Computed values

DFT (r2SCAN) gives LiEuP (space group P6_3/mmc) a net moment of 2.33 μB per atom. DFT (PBE) gives LaPtSn (space group P6_3/mmc) a net moment of 0.00 μB per atom. r2SCAN+U gives CoTeCl5F (space group P1) (remark: the magnetic order is undecided) a net moment of 0.38 μB per atom. DFT (r2SCAN) predicts that Ruddlesden-Popper K3Zn2F7 has a net moment of 0.00 μB per atom. r2SCAN+rVV10 gives Cs6Te2BrCl (space group P-3m1) a net moment of 0.00 μB per atom. DFT (r2SCAN) predicts that MoBe4Si (space group F-43m) has a net moment of 0.00 μB per atom. r2SCAN+U gives NaNi2Mo2O10H3 (space group C2/m) a net moment of 0.00 μB per atom. r2SCAN+rVV10 predicts that Cs2CdSe2 (space group Ibam) has a net moment of 0.00 μB per atom. r2SCAN+U predicts that α-FeMoO4 (space group C2/m) (remark: the magnetic order is undecided) has a net moment of 0.67 μB per atom. r2SCAN+U predicts that KU2O6 (space group P4bm) has a net moment of 0.00 μB per atom. DFT (r2SCAN) gives OsOF3 (space group Cc) a net moment of 0.00 μB per atom. DFT (r2SCAN) gives Li2CdSnS4 (space group I-42m) a net moment of 0.00 μB per atom. DFT (r2SCAN) predicts that LiFeRuI6 (space group P312) has a net moment of 0.00 μB per atom. DFT (r2SCAN) predicts that MnFeCu2P2 (space group P4_222) has a net moment of 0.00 μB per atom. DFT (r2SCAN) gives OsTcO4 (space group P21) a net moment of 0.00 μB per atom. DFT (r2SCAN) gives BaAcMgTaO6 (space group I-4) a net moment of 0.00 μB per atom.